When the (01-11) surface of NiCu8 [P-3m1] is calculated with DFT-r2SCAN, the surface energy σ is 1.81 J m⁻².
When Sn$_2$Te$_5$ [C2/m] is calculated with rev-vdW-DF2, the magnetic moment per atom is 0.00 μ_B/atom.
In the lab, CaPtF6 (R-3) shows a density of 4.86 g/cm³ (LiSbF6 type, powder). When CaPtF$_6$ [R$\bar{3}$] is calculated with DFT-r2SCAN, the density is 4.95 g/cm³, the E$_{compound}$ − E$_{competing}$ phases is -96 meV/atom and the cohesive energy is 4.22 eV/atom.
We ran the study of doping limits (r2SCAN, against HSE06's band edges) on YIn$_3$Se$_6$ [R3] and found that its E$_{CBM}$ − E$_{pin}$ for n-type doping is -0.72 eV and its p-type pinning energy relative to the VBM is 0.56 eV.
When GeSiO$_4$ [P3$_1$21] is calculated with r2SCAN+rVV10 (remark: with most of the surface rearranged), the elongation of the Wulff shape is 1, the equilibrium morphology flatness is 1, the area fraction of the dominant facet family in the Wulff shape is 80 %, the mean surface energy of the equilibrium morphology is 1.20 J m⁻², the formation energy of a 5 nm nanoparticle is -2.285 eV/atom and the sphericity Ψ of the equilibrium particle shape is 0.867.
We ran DFT-r2SCAN on LuCu$_4$Al$_8$ [I4/mmm] and found that its density is 5.58 g/cm³, its E$_{compound}$ − E$_{competing}$ phases is 3 meV/atom, its cohesive energy is 4.06 eV/atom and its N(E$_F$) is 0.26 per eV per atom.
When YMn2Ge2 [I4/mmm, no. 139] is calculated with DFT-r2SCAN, the average formation energy E$_f$ for a vacancy set is 1.27 eV.
When RhIr$_7$(211) [Fm$\bar{3}$m] is calculated with DFT-r2SCAN, the surface energy σ is 2.97 J m⁻².